DFT results

Compound & System & Functional & Newly formed H–N bond distance in the final state [Å] & Newly formed O–B bond distance in the final state [Å] \\
\hline
2D h-BN (one layer) & reaction H2O → OH* + H* (dissociative adsorption), slab area 1.35 nm² per cell & r²SCAN+rVV10 & 1.04 & 1.47 \\